Computed values

Q: What does DFT-PBE give for fluorite-type cobalt disilicide [Fm-3m] (shear strain of +4.5% between the [001] and [110] directions)?
A: The lowest optical phonon frequency at Γ (imaginary shown as negative) is 312.4 cm^-1.

Q: What does DFT (LDA) give for hexagonal diamond silicon (ε = +1% along [1-100], all other strain components zero)?
A: The lowest optical phonon frequency at Γ (imaginary shown as negative) is 99.91 cm^-1.

Q: What does DFT-PBEsol give for Ba₄AlGa₃Si₄H₄ [P3m1]?
A: The CBM effective mass is 0.30 m0.

Q: What does HSE06@PBE give for Mg₄HfSiO₈ [C2/m]?
A: The calculated minimum direct energy gap is 5.117 eV.